Crystal; Symmetry; System; Functional; Remark; Result
WSSe; -; ultrathin sheet, biaxial strain ε_∥ = +1.6%; HSE06@PBE; -; calculated energy gap 1.93 eV
In2Al5; C2/m, monoclinic; (100)-plane biaxial strain: +0.5%; PET-OMAD-S (machine-learned potential); -; average volume per atom 19.4 Å³ per atom
Cd4Hg4S7Se; Pm, monoclinic; -; PBEsol; -; "shortest bond length from Hg to its first coordination sphere 2.533 Å; first-shell Hg bond distance (max.) 2.642 Å"
LiCuAg6O4; C2; +1% biaxial strain in the (010) plane; PBE; -; average volume per atom 14.9 Å³ per atom
Pb4SnSe5; I4/mmm, tetragonal; +0.8% uniaxial deformation along [001]; PBE; -; ⟨ε_⊥⟩ -0.074 %
Al3P2As; P3m1, trigonal; (0001)-plane biaxial strain: +2.4%; PBE; -; "cell parameter a 4.040 Å; cell length c 9.554 Å; theoretical density 2.678 g/cc; average nearest-neighbour interatomic distance 2.412 Å; shortest bond length from As to its first coordination sphere 2.478 Å; first-shell As bond distance (max.) 2.479 Å"
Sc3TaO7; C2221; -0.8% biaxial strain in the (010) plane; PBEsol; -; average volume per atom 11.4 Å³ per atom
zinc-blende cobalt mononitride; -; -3.6% [111] uniaxial strain, lateral dimensions fixed; PBE; -; lowest zone-centre optic mode frequency (negative when imaginary) 640.6 1/cm
FeNiB2; P21/c, monoclinic; -; PBE; doubtful: it includes the strain energy of another functional's geometry; enthalpy of formation -0.31 eV per atom
GeSi7; P-43m, cubic; -; Tersoff (force field); -; average volume per atom 20.3 Å³ per atom
Hg7S4Se3; R3m; -; PET-OMAD-S+D3(BJ) (machine-learned potential); -; incompressibility 59 GPa
zinc-blende aluminum phosphide; -; -; PBEsol; -; average volume per atom 20.4 Å³ per atom